LiZn2AlS4 (Pmn21) by HSE06 hybrid DFT => calculated bandgap energy 4.1 eV
Li2HfSe3 (C2/m, monoclinic) by HSE06 hybrid DFT => calculated smallest valence-to-conduction band separation at the same k-point 2.10 eV, calculated energy gap including spin-orbit interaction 1.85 eV
Ni2Rh3Pt3 (Im-3m, cubic), H interstitial by r2SCAN meta-GGA => single-atom hydrogen binding energy in the host -0.14 eV, V(host + one H atom) − V(host) 3.0 Å³, change in total magnetization of the cell upon insertion of one H atom -0.37 μ_B, net magnetic moment reduction caused by one added H atom 0.37 μ_B
La2LuZr4S10 (Cmcm, orthorhombic) by r2SCAN meta-GGA => compression modulus 91 GPa